Simulation summary

We ran DFT-r2SCAN on orthorhombic Al3CuO10Si2 (Pca2_1, No. 29) (nonmagnetic calculation) and found that its volume per atom is 10.8 Å³/atom.